First-principles data

At the r2SCAN shifted to the HSE06 gap level, Sr₂ZnMoO₆ (space group C2/m, no. 12) shows a refractive index at long wavelengths of 2.21, an electronic permittivity of 4.87, a refractive index at 589 nm of 2.30, a birefringence at long wavelengths of 0.012, a birefringence at 589 nm of 0.013 and a Abbe number of 17. At the r²SCAN level, Zr₆ON₅ (space group C2/m, no. 12) shows a nearest neighbours (Zr–N) of 2.21 Å and a nearest neighbours (Zr–O) of 2.37 Å. At the r²SCAN level, Y₂NiZn₇ (space group P-4m2, no. 115) shows an electrons per atom (filled shells, Y 4d) of 2.6, a band centre from the Fermi level (filled shells, Y 4d) of -2.04 eV, an electrons per atom (filled shells, Ni 3d) of 9.0, a band centre from the Fermi level (filled shells, Ni 3d) of -1.54 eV, an electrons per atom (filled shells, Zn 3d) of 10 and a band centre from the Fermi level (filled shells, Zn 3d) of -7.45 eV. At the r2SCAN+U level, AgCuRuO₄ (space group Imma, no. 74) shows an energy above hull of 25 meV/atom and a density of 6.57 g/cm³. At the r2SCAN+rVV10 level, Fr₂LiEuCl₆ (space group Fm-3m, no. 225) shows a nearest neighbours (Li–Cl) of 2.58 Å, a nearest neighbours (Eu–Cl) of 2.68 Å and a nearest neighbours (Fr–Cl) of 3.72 Å. According to r2SCAN+rVV10, Sr₂Pt₂Bi₃ (space group C2/m, no. 12) has a states at Fermi level with spin-orbit coupling of 0.57 per eV per atom. According to r2SCAN+rVV10, Cs₃BaMg₂Br₉ (space group P-3m1, no. 164) has a mean electron effective mass of 0.36 m_e. At the r²SCAN level, MgPd₂Sb (space group P6₃/mmc, no. 194) shows a states at the Fermi level per eV per atom of its element (Pd 4d) of 0.19, a states at the Fermi level per eV per atom of its element (Sb 5s) of 0.028 and a states at the Fermi level per eV per atom of its element (Sb 5p) of 0.48. At the r²SCAN level, PdPt₂Au₈ (space group C2/m, no. 12) shows a volume of 16.8 Å³/atom. According to r2SCAN+U shifted to the HSE06 gap, KZnFeF₆ (space group Imma, no. 74) has an onset of direct absorption at 1 per μm of 4.78 eV, a calculated onset above band gap of 0.31 eV, an onset of direct absorption at 10 per μm of 6.04 eV, a direct absorption at 589 nm of 0.00 per μm and an efficiency of an ideal solar cell 0.5 μm thick by direct absorption of 0.0 %. According to r2SCAN+U, Ra2MnCmO6 (space group Fm-3m) has a formation energy of -2.73 eV/atom. At the r²SCAN level, Cs₄SrPb₃F₁₂ (space group Im-3m, no. 229) shows a mean electron effective mass of 0.61 m_e. According to r²SCAN, Np2PuScP4 (space group P2/m) has a formation energy of -1.54 eV/atom. At the HSE06 level, Cs₂CaRuH₆ (space group P-3m1, no. 164) shows a calculated band gap of 2.46 eV. At the r2SCAN+rVV10 shifted to the HSE06 gap level, CsTiSeS₂ (space group P-1, no. 2) shows a calculated onset above band gap of 0.16 eV, an onset of direct absorption at 10 per μm of 2.37 eV, a direct absorption at 589 nm of 2.8 per μm and an efficiency of an ideal solar cell 0.5 μm thick by direct absorption of 22.4 %. At the HSE06 level, RaBiBS₄ (space group C2/m, no. 12) shows a calculated least direct gap of 2.96 eV, a calculated band gap with spin-orbit coupling of 2.42 eV and a calculated least direct gap with spin-orbit coupling of 2.69 eV.